Simulation summary

Task: estimate the vdW-DF2 result for monoclinic Pt10WMo [No. 12].
Answer: cell volume per atom 17.2 Å3/atom

Q: What does DFT-PBEsol give for LaAuS2 [P21/m] (+3.6% uniaxial strain along [100])?
A: The longest La bond length in the first coordination shell is 2.901 Å and the strain averaged over the two transverse directions is -0.985 %.

Q: What does PET-OMAD-S (machine-learned potential) give for orthorhombic HfSeH2 [No. 31]?
A: The heat of formation is -0.82 eV per atom.

Task: estimate the rVV10 result for TaNbCS2 [C2/m].
Answer: heat of formation -0.99 eV per atom

Q: What does DFT (r2SCAN) give for CsCuSe [Cmcm]?
A: The cell volume per atom is 36.8 Å3/atom.

Task: estimate the hybrid DFT (HSE06) result for cubic TaFeSr2O6 [No. 225] (remark: not the ground state).
Answer: heat of formation -2.81 eV per atom

Q: What does PET-OMat-S (machine-learned potential) give for monoclinic Ga2In2PSbAs2 [No. 6]?
A: The Debye temperature from elastic constants is 262.2 K.

Task: estimate the DFT-PBEsol result for rhombohedral CaLuPO [No. 166].
Answer: cell volume per atom 19.3 Å3/atom

Task: estimate the PET-OMAD-S (machine-learned potential) result for monoclinic SbInSe3 [No. 11].
Answer: lowest zone-centre optic mode frequency (negative when imaginary) 49.12 1/cm

Task: estimate the hybrid DFT (HSE06) result for fergusonite lutetium orthoniobate [No. 15].
Answer: calculated band gap 5.23 eV

Task: estimate the DFT (LDA) result for tetragonal Fe4Mo [No. 87].
Answer: net magnetic moment μ 1.63 Bohr magnetons per atom

Q: What does MACE-MPA-0 (machine-learned potential) give for hexagonal Al3Cu2PdZr3 [No. 189]?
A: The lowest zone-centre optic mode frequency (negative when imaginary) is 101.6 1/cm.